Computed values

| crystal | symmetry | system | functional | remark | result |
|---|---|---|---|---|---|
| Ti2CoPd | P4/mmm | Nb substituting for Ti, 1 in 16 | GGA-PBEsol | - | electronic density of states near the Fermi level (within about 0.4 eV) 1.117 states/eV per atom; spin polarisation near the Fermi level 3.88 %; total spin moment per cell 2.385 μ_B; largest local magnetic moment (spin contribution) 0.228 μ_B |
| trigonal ordered Ga0.5Al0.5P0.5Sb0.5 | P3m1 | neutral Sb(P) (site 1 of 3), 48-atom supercell, referenced to the pure elements | PET-OMat-S (machine-learned potential) | - | defect formation energy 0.5 eV |
| tetragonal CaMgSi2P4 | I-4 | (100) slab, 15.8 Å thin film | GGA-PBEsol | - | ionisation energy 5.3 eV |
| monoclinic FeCu3Sb4Te4 | Pm | - | HSE | not the ground state | largest local magnetic moment (spin contribution) 2.951 μ_B; excess enthalpy over a mechanical mixture of Pnma CuSbTe and Pnma FeSbTe -2.664 meV atom⁻¹ |
| monoclinic FeBi2F8 | C2/m | (010) slab, 3.7 Å thin film | PBEsol+SOC | - | total magnetic moment per atom 0.4 μB/atom |
| monoclinic Sn3Ge3Si | Cm | neutral V(Si) (next to 1 Ge, 1 Si and 2 Sn), 42-atom supercell, referenced to the pure elements | HSE | doubtful: it includes the strain energy of another functional's geometry | defect formation energy 2.2 eV |
| LaYRuCu | - | (110) film, about 7 Å thick | rMS-RPBEl | - | electronic density of states near the Fermi level (within about 0.2 eV) 0.697 states/eV per atom |
| hexagonal MgNiP | P63/mmc | As(P), 1 out of 8 | TPSS | doubtful: it includes the strain energy of another functional's geometry | substitution energy 0.5 eV |
| monoclinic ScSnF5 | C2/c | - | GGA-PBEsol | - | unit-cell edge length a 8.933 Å; unit-cell edge length b 7.079 Å; c-axis length 7.923 Å |
| monoclinic Ba2Mg6In | C2/m | - | GGA-PBEsol | - | lowest ω_opt(Γ) (< 0 if imaginary) 54.08 cm^-1 |
| cubic double perovskite Ba2UZnO6 | - | neutral U-on-Zn antisite, 40-atom cell, from the pure elements | GGA-PBEsol | - | defect formation energy -3.9 eV |
| tetragonal Cu2GaAsSe4 | I-42m | (100) slab, 5.7 Å thin film | BEEF-vdW | - | ionisation energy 6.0 eV |